{"formula": "AlB3N4", "sg": "Imm2", "case": "at 2 GPa", "xc": "PBE+D3(BJ)", "distance from boron to the furthest atom in its first coordination sphere [Å]": 1.569, "ΔV/V_0 [%]": -5.193}